Simulation summary

AlNi6Fe5 [Immm] by EAM (force field) => cell volume per atom 11.7 Å3/atom
Al5Ni3Pt2 [P2/m], +2.4% axial strain in the [001] direction by mBEEF => computed band-gap energy 0.00 eV
InCaAsS [R3m] by DFT-PBEsol => computed direct band gap 0.553 eV
CdMg2Li9O3 [P-3m1] by MACE-MPA-0 (machine-learned potential) => c44 21.95 GPa, Poisson's ratio (Voigt–Reuss–Hill average) 0.249, aggregate compressional wave velocity V_P 5.834 km/s, isotropic aggregate V_S 3.373 km/s, Debye temperature from elastic constants 466.5 K